Simulation summary

Fe2Rh (Cmmm) by r2SCAN → net spin moment 2.33 μB/atom
GdPdH4 (Cmcm) by r2SCAN → net spin moment 0.00 μB/atom
RbK2CeI6 (R3) by r2SCAN+U → net spin moment 0.10 μB/atom
ZnNiO(AsO4) (Pnma) by r2SCAN+U → net spin moment 0.12 μB/atom
NaUTiS4 (Imma) by r2SCAN → net spin moment 0.43 μB/atom
Sc6CuSb2 (P-62m) by r2SCAN → net spin moment 0.59 μB/atom
Mo3Co2N (P4132) by r2SCAN → net spin moment 0.50 μB/atom
In3CrF6 (Fm-3m) by r2SCAN+U → net spin moment 0.00 μB/atom
Na2PbVBr6 (R3) by r2SCAN+U+rVV10 → net spin moment 0.30 μB/atom
Ti6IrAl (Amm2) by r2SCAN → net spin moment 0.00 μB/atom
AgMn5Cl12 (C2/m) by r2SCAN+U+rVV10 → net spin moment 0.00 μB/atom
Na3GaCr2Se6 (C2/m) by r2SCAN → net spin moment 0.50 μB/atom
SnVSe2 (P6_3/mmc) by r2SCAN → net spin moment 0.00 μB/atom
AcCrTeO6 (P312) by r2SCAN+U → net spin moment 0.00 μB/atom
ScCoSn2 (Cmcm) by r2SCAN → net spin moment 0.10 μB/atom
Sc12Fe6Zn (Im-3) by r2SCAN → net spin moment 0.45 μB/atom